{"formula": "Sc6Cu5Zn intermetallic", "sg": "Cmmm", "case": "(0 1 0) slab, 20.5 Å film", "xc": "WC", "density of states N(E) averaged over approximately E_F ± 0.2 eV [states/eV per atom]": 0.758}
{"formula": "PtAuGa2", "case": "(110) film, about 9 Å thick (on the ordered crystal's own axes)", "xc": "HSE", "density of states N(E) averaged over approximately E_F ± 0.2 eV [states/eV per atom]": 0.245}
{"formula": "zirconium nickel antimonide Zr2Ni2Sb", "case": "film, in (100) orientation,, about 10 Å thick (on the ordered crystal's own axes)", "xc": "r²SCAN", "density of states N(E) averaged over approximately E_F ± 0.2 eV [states/eV per atom]": 0.643}
{"formula": "Ta4IrCo intermetallic", "sg": "P4/mcc", "case": "(1 0 1) slab, 9.8 Å film", "xc": "HISS", "density of states N(E) averaged over approximately E_F ± 0.2 eV [states/eV per atom]": 0.697}
{"formula": "TiNi3Al4 intermetallic", "sg": "I4/mmm", "case": "(1 0 0) slab, 3.9 Å film", "xc": "r²SCAN", "density of states N(E) averaged over approximately E_F ± 0.2 eV [states/eV per atom]": 0.704, "spin polarisation near the Fermi level [%]": 29.66, "largest single-site spin moment (m_max) [Bohr magnetons]": 0.979}
{"formula": "Sr2AuCu intermetallic", "sg": "P2_1/m", "case": "(0 1 0) slab, 6.7 Å film", "xc": "HSE", "density of states N(E) averaged over approximately E_F ± 0.2 eV [states/eV per atom]": 0.429}
{"formula": "zirconium niobium carbide Zr5NbC6", "sg": "C2/m", "case": "(0 1 0) slab, 14.7 Å film", "xc": "r²SCAN", "density of states N(E) averaged over approximately E_F ± 0.2 eV [states/eV per atom]": 0.254}
{"formula": "Ti3GaN", "sg": "P4/mbm", "case": "(100) surface, 8.5 Å film", "xc": "HSE", "density of states N(E) averaged over approximately E_F ± 0.2 eV [states/eV per atom]": 0.564}
{"formula": "LaNbPO", "sg": "P4/nmm", "case": "(1 0 0) slab, 10.0 Å film", "xc": "HSE", "density of states N(E) averaged over approximately E_F ± 0.2 eV [states/eV per atom]": 0.278}
{"formula": "RuIr4Co3 intermetallic", "sg": "P4/mmm", "case": "(1 1 0) slab, 9.3 Å film", "xc": "N12", "density of states N(E) averaged over approximately E_F ± 0.2 eV [states/eV per atom]": 1.646, "spin polarisation near the Fermi level [%]": -18.09, "largest single-site spin moment (m_max) [Bohr magnetons]": 1.400}
{"formula": "VCu2", "case": "(101) film, about 10 Å thick ({331} on the underlying cubic axes), with Ag for the outermost Cu", "xc": "r²SCAN", "density of states N(E) averaged over approximately E_F ± 0.2 eV [states/eV per atom]": 0.775, "spin polarisation near the Fermi level [%]": -1.76, "largest single-site spin moment (m_max) [Bohr magnetons]": 1.402}
{"formula": "L12 UIr3", "case": "(1 1 1) slab, 9.2 Å film", "xc": "HSEsol", "density of states N(E) averaged over approximately E_F ± 0.2 eV [states/eV per atom]": 0.723}
{"formula": "Ca2Zn3 intermetallic", "sg": "Immm", "xc": "GGA-PBEsol", "density of states N(E) averaged over approximately E_F ± 0.2 eV [states/eV per atom]": 0.583}
{"formula": "NaOsOCl4", "sg": "C2/m", "xc": "optB88-vdW", "density of states N(E) averaged over approximately E_F ± 0.2 eV [states/eV per atom]": 0.743}
{"formula": "Ir2Rh intermetallic", "sg": "P-3m1", "case": "(0001) slab, 13.2 Å film", "xc": "r2SCAN+SOC", "density of states N(E) averaged over approximately E_F ± 0.2 eV [states/eV per atom]": 1.169}
{"formula": "TiTaSn intermetallic", "case": "film, in (001) orientation,, about 7 Å thick", "xc": "HISS", "density of states N(E) averaged over approximately E_F ± 0.2 eV [states/eV per atom]": 0.513}